[r²SCAN+rVV10] trigonal SnKAs (P-3m1, trigonal), face: (0 0 1) (remark: with most of the surface rearranged): proportion of the equilibrium crystal habit covered by {0001} faces = 15 %
[r²SCAN+rVV10] hexagonal Ir3Cs2Sb3 (P6_3/mcm, hexagonal), face: (0 0 1) (remark: with most of the surface rearranged): proportion of the equilibrium crystal habit covered by {0001} faces = 25 %
[r²SCAN+rVV10] LaGd3 (P63/mmc): proportion of the equilibrium crystal habit covered by {0001} faces = 15 %
[r²SCAN+rVV10] trigonal Sn3Te2Se (P-3m1, trigonal): proportion of the equilibrium crystal habit covered by {0001} faces = 5 %
[r2SCAN] trigonal LaNaSi4 (P-3m1, trigonal), face: (0 0 1): proportion of the equilibrium crystal habit covered by {0001} faces = 21 %
[r²SCAN+rVV10] hexagonal AlZn15 (P-6m2, hexagonal), face: (0 0 1): proportion of the equilibrium crystal habit covered by {0001} faces = 37 %
[r2SCAN] rhombohedral Pd6LaNa2KB2 (R3m, rhombohedral): proportion of the equilibrium crystal habit covered by {0001} faces = 44 %
[r²SCAN+rVV10] hexagonal dysprosia: proportion of the equilibrium crystal habit covered by {0001} faces = 19 %
[r2SCAN] hexagonal ZnTm6Sb2 (P-62m, hexagonal), face: (0 0 1): proportion of the equilibrium crystal habit covered by {0001} faces = 6 %
[r²SCAN+rVV10] Mg2BN2Cl (P-6m2), face: (0 0 1) (remark: with most of the surface rearranged): proportion of the equilibrium crystal habit covered by {0001} faces = 49 %
[r2SCAN] HoRhBi (P-62m), face: (0 0 1): proportion of the equilibrium crystal habit covered by {0001} faces = 0.0 %
[r²SCAN+rVV10] hexagonal Sn8Co (P-62m, hexagonal): proportion of the equilibrium crystal habit covered by {0001} faces = 8 %